Computed values

When Sc4ZrTaCo6 in I4/mmm is calculated with hybrid DFT (HSE06), the net magnetization is 0.28 μB/atom.
When the (11-20) surface of Ti2PBi in P63/mmc (3.6 Å film) is calculated with DFT-PBEsol, the WF is 4.66 eV.
We ran DFT-PBEsol on neutral antisite tungsten on the manganese sublattice (W_Mn) in Ca2MnWO6 in P2_1/c (40-atom cell) (remark: not the ground state; doubtful: the moment doesn't fit the electron count, so bands are partly filled on this k-mesh) and found that its total spin moment ms of the cell is 12.77 Bohr magnetons and its largest on-site spin moment is 4.005 Bohr magnetons.
We ran DFT (LDA) on a sheet of Zr3VTe8 in R-3m (1 layer) (remark: doubtful: it includes the strain energy of another functional's geometry) and found that its ΔHf is -0.62 eV/atom.
We ran DFT (r2SCAN) on a (0001) thin film of Cr3N2 (about 7 Å thick) and found that its WF is 5.65 eV.
We ran hybrid DFT (HSE06) on the (100) surface of YPd3Au4 in I4/mmm (6.1 Å film) and found that its computed electronic band gap is 0.00 eV.
We ran HSE12s on a neutral interstitial hydrogen atom (H_i) in SnMoTe4 in P-6m2 (24-atom cell) and found that its density of electronic states g(E) within roughly 0.4 eV on either side of the Fermi level is 0.308 states/eV per atom.
We ran DFT (r2SCAN) on a tantalum dopant on a chromium site (Ta_Cr) in KLiCrO4 in I-4 (1 in 4) (remark: doubtful: the cell's symmetry or starting geometry may have kept it from a lower structure) and found that its average bond length at the dopant site (4 nearest neighbors) is 1.848 Å.
When Cd2BiSbAs2O10 in P1 is calculated with hybrid DFT (HSE06), the computed electronic band gap is 3.86 eV.
We ran DFT-PBEsol on a neutral Sc vacancy (site 1 of 2) in Sc3ZrGa12 in P4/mmm (32-atom cell, from the pure elements) and found that its formation energy E_f is 2.57 eV.
We ran optPBE-vdW on Ca2PdPtIn12 in I4/mmm and found that its atomic volume is 26.8 Å³/atom.
When MgGeO3 in Cm is calculated with DFT-PBEsol, the bulk modulus K is 124 GPa. Experiment gives MgGeO3 (ilmenite structure, R-3) a bulk modulus of 187 GPa (isothermal, pressure derivative assumed 4, static compression).
We ran hybrid DFT (HSE06) on InAl4P4As in Imm2 and found that its computed electronic band gap is 1.92 eV.
We ran r2SCAN+rVV10 on the (11-20) surface of HgZn2Se2Te in P3m1 (8.4 Å film) and found that its valence band maximum below the vacuum level is 5.69 eV.
We ran mBJ on a carbon dopant on an oxygen site (C_O) (next to 1 Sn) in K2NiF4-type Ba2SnO4 (25% C) and found that its computed largest Eg near the Fermi energy is 2.268 eV and its computed E_LUMO − E_HOMO is 2.268 eV.
When neutral interstitial sulfur (S_i) in Cd6Zn2SSe7 in P3m1 (48-atom cell, from the pure elements) is calculated with DFT-PBEsol, the formation energy E_f is 0.90 eV.
We ran SevenNet-0 (machine-learned potential) on an aluminum dopant on a silicon site (Al_Si) in TiRuSi in Pnma (1 in 8) (remark: doubtful: it relaxed to a cell whose proportions differ from the given one's by over 8%) and found that its energy of substitution is 0.86 eV.
We ran optB88-vdW on the (11-20) surface of Ti2PtAgAl2 in P-6m2 (6.6 Å film) (remark: doubtful: it includes the strain energy of another functional's geometry) and found that its surface energy is 1.69 J/m².
When the (10-10) surface of Y3PdIn2Al3 in P-62m (6.2 Å film) is calculated with PET-OMat-S (machine-learned potential), the surface energy is 1.00 J/m².
We ran DFT (r2SCAN) on a tin dopant on an antimony site (Sn_Sb) (5-fold site) in La2Pd4AgSb3 in C222 (1 in 9) and found that its energy of substitution is 0.44 eV.
We ran LAK on a neutral La-on-Y antisite in LaY2Ga6 in P-31m (27-atom cell, from the pure elements) (remark: doubtful: it includes the strain energy of another functional's geometry) and found that its formation energy E_f is -0.01 eV.
When the (100) surface of YCuSb2 in P4/nmm (6.4 Å film) is calculated with DFT (r2SCAN), the surface energy is 0.92 J/m².
When the (11-20) surface of ScAuSi in P-6m2 (8.4 Å film) is calculated with DFT (r2SCAN), the density of electronic states g(E) within roughly 0.2 eV on either side of the Fermi level is 0.500 states/eV per atom.
When Sr2CrNbO6 in Fm-3m is calculated with DFT-PBEsol (remark: not the ground state), the bulk modulus K is 182 GPa.